First-principles data

[rev-vdW-DF2] SiH₃N(CH₃)₂ adsorbed on Co/Si-terminated CoSi(100) precovered with 3.2 Me-amd per nm², 1.56 nm² cell, Me-amd: N,N'-dimethylacetamidinate (remark: it may split as it lands; the layer has a lower arrangement that the search missed): shortest bond from adsorbate Si to surface Co = 2.33 Å, shortest bond from adsorbate Si to surface Si = 2.60 Å, shortest bond from adsorbate H to surface Co = 1.54 Å, longest C-N bond length within the adsorbate = 1.45 Å, N-Si bond length within the adsorbate = 1.77 Å, longest Si-H bond length within the adsorbate = 1.75 Å